First-principles data

1. amorphous gallium-zinc oxide (1:5 Ga:Zn), Zn atom (bonded to 4 O; 3.74 Å from the defect) at an O vacancy (charge +2; the missing O was bonded to 1 Ga and 3 Zn; nearest metals Zn at 1.8 Å, Zn at 2.1 Å, Zn at 2.3 Å, Ga at 2.5 Å and Zn at 3.2 Å): r²SCAN (remark: not checked against measurements; a learned potential made the glass; without the cell's charged background, about 0.2 eV higher per unit of positive charge; with the core hole its sign may differ) ΔEB(Zn 1s, initial state) with respect to the pristine-film Zn average 0.28 eV, Zn 1s BE shift (initial state only, same atom, defective minus pristine) 0.55 eV
2. clean Al(111) surface, O atom (in C12H10Co2O6; bonded to C, and to 2 Al of the surface; one of 2 alike) of reacted dicobalt hexacarbonyl tert-butylacetylene (rearranged), adsorbed at a surface density of 0.91 × 10¹⁴ per cm²: r²SCAN ΔSCF on r²SCAN+rVV10 geometries (remark: not checked against measurements; other products may be lower) ΔEB(O 1s) + Φ(adsorbate-free surface), relative to gaseous Co2(CO)6(HC≡CtBu), O bonded to C -3.19 eV, initial-state part of the O 1s shift (relative to O bonded to C in gaseous CCTBA, after adding the adsorbate-free surface's work function) -0.86 eV, final-state (screening) part of the O 1s shift (relative to O bonded to C in gaseous CCTBA, after adding the adsorbate-free surface's work function) -2.33 eV